Calculated properties

Q: What does HSE06 on r2SCAN geometries give for an O atom (bonded to 1 Ga and 2 Zn; to 1 In, 1 Ga and 2 Zn without the defect; 3.18 Å from the defect) at an O vacancy (charge +2; the missing O was bonded to 2 In and 2 Zn; nearest metals In at 2.4 Å, Zn at 2.4 Å, Zn at 2.5 Å, In at 2.7 Å and Ga at 3.4 Å) in low-density a-InGaZnO4 (ρ = 5.24 g/cm³) (remark: such values missed their lab check; a learned potential made the glass)?
A: The quadrupole coupling C_Q of ¹⁷O is 4.83 MHz.